{"formula": "IBrCl", "sg": "C2/m", "xc": "r²SCAN+rVV10", "magnetic moment [μB per atom]": 0.0}
{"formula": "lithium sulfide (Li3S)", "sg": "P63/m", "xc": "DFT-r2SCAN", "magnetic moment [μB per atom]": 0.0}
{"formula": "Mo2RuB2", "sg": "Immm", "xc": "DFT-r2SCAN", "magnetic moment [μB per atom]": 0.0}
{"formula": "AlWO4", "sg": "C2/m", "xc": "r²SCAN+rVV10", "magnetic moment [μB per atom]": 0.0}
{"formula": "KPO2Br2", "sg": "C2/c", "xc": "r²SCAN+rVV10", "magnetic moment [μB per atom]": 0.0}
{"formula": "ZnMgNBr", "sg": "Cmcm", "xc": "DFT-r2SCAN", "magnetic moment [μB per atom]": 0.0}
{"formula": "AlMo2Sc2C2N", "sg": "P63/mmc", "xc": "DFT-r2SCAN", "remark": "the magnetic order is undecided", "magnetic moment [μB per atom]": 0.0}
{"formula": "Zr-Ti-In compound Zr2TiIn", "sg": "P4/mmm", "xc": "DFT-PBE", "magnetic moment [μB per atom]": 0.0}
{"formula": "Li-Mg-Cd-In compound LiMgCdIn", "sg": "I-4m2", "xc": "DFT-r2SCAN", "magnetic moment [μB per atom]": 0.0}
{"formula": "YBS3", "sg": "R32", "xc": "r²SCAN+rVV10", "magnetic moment [μB per atom]": 0.0}
{"formula": "Li2MoO4·H2O", "sg": "P21", "xc": "DFT-PBEsol", "magnetic moment [μB per atom]": 0.0}
{"formula": "barium mercury oxide (BaHgO2)", "sg": "P21212", "xc": "r²SCAN+rVV10", "magnetic moment [μB per atom]": 0.0}
{"formula": "Dion–Jacobson layered perovskite Nb2LaCsO7", "xc": "DFT-HSE06", "magnetic moment [μB per atom]": 0.0}
{"formula": "Cs2InSbCl6", "sg": "Fm-3m", "xc": "r²SCAN+rVV10", "magnetic moment [μB per atom]": 0.0}
{"formula": "yttrium nickel antimonide (YNiSb2)", "sg": "P4/nmm", "xc": "DFT-r2SCAN", "magnetic moment [μB per atom]": 0.0}
{"formula": "TlBa2BiS4", "sg": "C2/m", "xc": "r²SCAN+rVV10", "magnetic moment [μB per atom]": 0.0}
{"formula": "potassium platinum sulfide (KPt2S3)", "sg": "R-3m", "xc": "DFT-r2SCAN", "magnetic moment [μB per atom]": 0.0}
{"formula": "Na2SiN2", "sg": "Pbcn", "xc": "DFT-r2SCAN", "magnetic moment [μB per atom]": 0.0}
{"formula": "La-Pb compound La3Pb", "sg": "Pm-3m", "xc": "DFT-r2SCAN", "magnetic moment [μB per atom]": 0.3}
{"formula": "B19 CdAu", "xc": "DFT (LDA)", "magnetic moment [μB per atom]": 0.0}
{"formula": "Mg3V6C2N6", "sg": "P-31m", "xc": "DFT-r2SCAN", "magnetic moment [μB per atom]": 0.0}
{"formula": "sodium tetratungstate", "sg": "C2", "xc": "DFT-r2SCAN", "magnetic moment [μB per atom]": 0.0}
{"formula": "CdAl2S4", "sg": "I-42m", "xc": "DFT-r2SCAN", "magnetic moment [μB per atom]": 0.0}
{"formula": "dimanganese arsenide", "sg": "P4/nmm", "xc": "r²SCAN+rVV10", "remark": "the magnetic order is undecided", "magnetic moment [μB per atom]": 0.3}
{"formula": "lithium magnesium selenide (Li5MgSe)", "sg": "P4/mmm", "xc": "DFT-r2SCAN", "magnetic moment [μB per atom]": 0.0}
{"formula": "CrB-type GaSc", "xc": "DFT-r2SCAN", "remark": "the magnetic order is undecided", "magnetic moment [μB per atom]": 0.1}
{"formula": "rubidium niobate", "sg": "Pbcm", "xc": "DFT-r2SCAN", "magnetic moment [μB per atom]": 0.0}
{"formula": "thallium lead lanthanum chloride (TlPbLaCl6)", "sg": "Imm2", "xc": "r²SCAN+rVV10", "magnetic moment [μB per atom]": 0.0}
{"formula": "silver zinc tin sulfide", "sg": "I-42m", "xc": "r²SCAN+rVV10", "magnetic moment [μB per atom]": 0.0}
{"formula": "ZrCuGe2", "sg": "P4/nmm", "xc": "DFT-r2SCAN", "magnetic moment [μB per atom]": 0.0}
{"formula": "molybdenum(VI) oxide", "sg": "Pm", "xc": "r²SCAN+rVV10", "magnetic moment [μB per atom]": 0.0}
{"formula": "PdAsP", "sg": "Cc", "xc": "r²SCAN+rVV10", "magnetic moment [μB per atom]": 0.0}